Simulation summary

RbK4CuSb2 [R-3m]
functional: HSE06
formation energy: -0.44 eV per atom

La2TiZnAs2O2 [P-4m2], +1.5% [100] uniaxial strain
functional: r2SCAN
unit cell dimension c: 9.190 Å
density: 6.135 g/cc
average nearest-neighbor distance ⟨d_NN⟩: 2.464 Å
shortest bond length from As to its first coordination sphere: 2.556 Å
maximum first-shell As–neighbour separation r_max: 2.577 Å
average transverse strain: -0.424 %

Mg2SiO4 [P-3m1], -2.25% [1-100] uniaxial strain
functional: MGGAC
onset of the high-absorption region (α ≥ 10/μm): 7.422 eV
power reflection coefficient at 589 nm: 5.419 %
real part of the complex refractive index at 589 nm: 1.607
optical extinction coefficient at a wavelength of 589 nm: 0.000
real part of the complex refractive index at 193 nm: 1.807
optical extinction coefficient at a wavelength of 193 nm: 0.007
experiment: unstrained Mg2SiO4 (forsterite): refractive index = 1.67 (at 589 nm, single value for birefringent crystal)

K4InBrCl4 [Cm], -2.4% biaxial strain in the (001) plane
functional: r2SCAN
maximum first-shell In–neighbour separation r_max: 3.271 Å
(001) out-of-plane strain: 1.927 %

Sc5HfAu4 [P4/mmm]
functional: AM05
density of states within about 0.2 eV of the Fermi energy: 0.877 states/eV per atom

BaVO3 [Pm-3m], +1.5% uniaxial strain along [111]
functional: LAK
remark: doubtful
largest on-site spin moment: 1.070 μB

CaTl2I4 [C2/m]
functional: LDA
computed VBM–CBM gap: 2.60 eV

Pt3TiTeSe7 [Cm], (001) plane strained biaxially by +1.6%
functional: BEEF-vdW
remark: doubtful: it relaxed to a cell whose proportions differ from the given one's by over 8%
volume per atom: 26.1 Å³ per atom

beta-quartz GeO2 [P6_222]
functional: LDA
electron effective mass m*: 0.59 m₀

YSc2Ga2N5 [R3m]
functional: PET-OMAD-S (machine-learned potential)
lowest optical-branch frequency at the BZ center (negative for an imaginary mode): 73.41 1/cm

TiSn3SSe7 [P3m1], (0001) plane strained biaxially by +0.75%
functional: HSE06+D3
cell length a: 3.758 Å
unit cell dimension c: 24.99 Å
density: 5.372 g/cc
average nearest-neighbor distance ⟨d_NN⟩: 2.646 Å
shortest bond length from Se to its first coordination sphere: 2.592 Å
maximum first-shell Se–neighbour separation r_max: 2.685 Å

Y4Sb3S [Pmm2]
functional: r2SCAN
volume per atom: 28.7 Å³ per atom